{"formula": "In5GaTe4Se2", "case": "2D sheet, under an in-plane biaxial strain of +2%", "xc": "GGA-PBEsol", "nearest-neighbor distance averaged over all atoms [Å]": 2.691, "out-of-plane distance between the outermost atoms [Å]": 5.601, "minimum distance from Se to its nearest neighbors [Å]": 2.489, "maximum first-shell bond length around selenium [Å]": 2.693}
{"formula": "Pb3Si5", "sg": "#38", "case": "with the lattice vectors of Sn3Si5", "xc": "GGA-PBEsol", "nearest-neighbor distance averaged over all atoms [Å]": 2.441, "avg. NN distance at the Pb site (4 neighbors) [Å]": 2.681}
{"formula": "wurtzite HgSe", "case": "with the lattice vectors of CdSe", "xc": "GGA-PBEsol", "nearest-neighbor distance averaged over all atoms [Å]": 2.628, "avg. NN distance at the Hg site (4 neighbors) [Å]": 2.630}
{"formula": "IrPd2Ni5Si8", "sg": "#6", "case": "+1.5% [100] uniaxial strain, lateral dimensions fixed", "xc": "GGA-PBE", "nearest-neighbor distance averaged over all atoms [Å]": 2.344, "minimum distance from Ir to its nearest neighbors [Å]": 2.402, "maximum first-shell bond length around iridium [Å]": 2.910}
{"formula": "MgCuSe2", "sg": "#156", "case": "sheared by +3% between the [11-20] and [0001] axes", "xc": "GGA-PBE", "nearest-neighbor distance averaged over all atoms [Å]": 2.461, "minimum distance from Se to its nearest neighbors [Å]": 2.435, "maximum first-shell bond length around selenium [Å]": 2.624}
{"formula": "cubic SrCl2", "case": "sheared by +0.75% between the [110] and [001] axes", "xc": "GGA-PBE", "nearest-neighbor distance averaged over all atoms [Å]": 3.042, "minimum distance from Sr to its nearest neighbors [Å]": 3.042, "maximum first-shell bond length around strontium [Å]": 3.058}
{"formula": "CoPtGeSi", "sg": "#4", "xc": "GGA-PBE", "remark": "doubtful", "nearest-neighbor distance averaged over all atoms [Å]": 2.370}
{"formula": "15R-SiC", "sg": "#160", "case": "(0001) biaxial strain, ε∥ = +2.4%, ε⊥ = 0", "xc": "GGA-PBEsol", "nearest-neighbor distance averaged over all atoms [Å]": 1.903, "minimum distance from C to its nearest neighbors [Å]": 1.900, "maximum first-shell bond length around carbon [Å]": 1.924}
{"formula": "Ta4WC5", "sg": "#87", "case": "+4.5% [001] uniaxial strain, lateral dimensions fixed", "xc": "GGA-PBE", "nearest-neighbor distance averaged over all atoms [Å]": 2.214, "minimum distance from Ta to its nearest neighbors [Å]": 2.210, "maximum first-shell bond length around tantalum [Å]": 2.327}
{"formula": "ordered NaMnAs0.5Sb0.5", "sg": "#99", "case": "(001) biaxial strain, ε∥ = -2.25%, ε⊥ = 0", "xc": "GGA-PBEsol", "nearest-neighbor distance averaged over all atoms [Å]": 2.696, "minimum distance from As to its nearest neighbors [Å]": 2.480, "maximum first-shell bond length around arsenic [Å]": 2.480}
{"formula": "RhCu2", "sg": "#164", "case": "with the lattice vectors of RhCo2", "xc": "GGA-PBEsol", "nearest-neighbor distance averaged over all atoms [Å]": 2.491, "avg. NN distance at the Cu site (12 neighbors) [Å]": 2.540}
{"formula": "Na4AgAlSn2", "sg": "#12", "case": "+2% [001] uniaxial strain, lateral dimensions fixed", "xc": "GGA-PBEsol", "nearest-neighbor distance averaged over all atoms [Å]": 2.960, "minimum distance from Ag to its nearest neighbors [Å]": 2.764, "maximum first-shell bond length around silver [Å]": 2.832}
{"formula": "LiMg2Mn3O8", "sg": "#160", "case": "(0001) biaxial strain, ε∥ = -3.6%, ε⊥ = 0", "xc": "GGA-PBEsol", "nearest-neighbor distance averaged over all atoms [Å]": 1.878, "minimum distance from Mn to its nearest neighbors [Å]": 1.869, "maximum first-shell bond length around manganese [Å]": 1.916}
{"formula": "TiBr3", "case": "2D sheet, under an in-plane biaxial strain of -1.5%", "xc": "GGA-PBEsol", "nearest-neighbor distance averaged over all atoms [Å]": 2.546, "out-of-plane distance between the outermost atoms [Å]": 3.026, "minimum distance from Br to its nearest neighbors [Å]": 2.546, "maximum first-shell bond length around bromine [Å]": 2.546}
{"formula": "ordered Ge0.25Si0.75", "sg": "#12", "case": "+1.5% [100] uniaxial strain, lateral dimensions fixed", "xc": "GGA-PBE", "nearest-neighbor distance averaged over all atoms [Å]": 2.398, "minimum distance from Ge to its nearest neighbors [Å]": 2.422, "maximum first-shell bond length around germanium [Å]": 2.457}
{"formula": "ordered W0.75Mo0.25Si2", "sg": "#10", "case": "(010) biaxial strain, ε∥ = +3%, ε⊥ = 0", "xc": "r²SCAN", "nearest-neighbor distance averaged over all atoms [Å]": 2.625, "minimum distance from Mo to its nearest neighbors [Å]": 2.624, "maximum first-shell bond length around molybdenum [Å]": 2.706}
{"formula": "Ba3TaSn2O9", "sg": "P4/mmm", "case": "on the lattice of Ba3TaTi2O9", "xc": "GGA-PBE", "nearest-neighbor distance averaged over all atoms [Å]": 2.183, "avg. NN distance at the Sn site (6 neighbors) [Å]": 2.054}
{"formula": "ordered TiAl0.5Ga0.5O3", "sg": "#146", "case": "(0001) biaxial strain, ε∥ = +3%, ε⊥ = 0", "xc": "GGA-PBEsol", "nearest-neighbor distance averaged over all atoms [Å]": 1.942, "minimum distance from O to its nearest neighbors [Å]": 1.906, "maximum first-shell bond length around oxygen [Å]": 2.329}
{"formula": "ordered Mg0.25Zn0.75O", "sg": "#6", "case": "sheared by +1.5% between the [100] and [001] axes", "xc": "GGA-PBE", "nearest-neighbor distance averaged over all atoms [Å]": 1.993, "minimum distance from O to its nearest neighbors [Å]": 1.979, "maximum first-shell bond length around oxygen [Å]": 2.018}
{"formula": "ScInAlN3", "sg": "#8", "case": "(001) biaxial strain, ε∥ = -3.6%, ε⊥ = 0", "xc": "GGA-PBEsol", "nearest-neighbor distance averaged over all atoms [Å]": 1.951, "minimum distance from N to its nearest neighbors [Å]": 1.850, "maximum first-shell bond length around nitrogen [Å]": 2.128}
{"formula": "HfTiO4", "sg": "I-4m2", "case": "+2% biaxial strain in the (001) plane, other dimensions held", "xc": "GGA-PBEsol", "nearest-neighbor distance averaged over all atoms [Å]": 2.000, "minimum distance from O to its nearest neighbors [Å]": 1.976, "maximum first-shell bond length around oxygen [Å]": 2.130}
{"formula": "ordered Sn0.125Si0.875", "sg": "#160", "case": "with the lattice vectors of GeSi7", "xc": "GGA-PBEsol", "nearest-neighbor distance averaged over all atoms [Å]": 2.328, "avg. NN distance at the Sn site (4 neighbors) [Å]": 2.480}
{"formula": "Au2H2PCl", "sg": "#6", "case": "with the lattice vectors of Ag2H2PCl", "xc": "PBE+D3(BJ)", "nearest-neighbor distance averaged over all atoms [Å]": 1.653, "mean first-shell distance at the Au site [Å]": 2.095}
{"formula": "SrTiO3", "sg": "#221", "case": "with the lattice vectors of SrZrO3", "xc": "GGA-PBEsol", "nearest-neighbor distance averaged over all atoms [Å]": 2.238, "avg. NN distance at the Ti site (6 neighbors) [Å]": 2.067}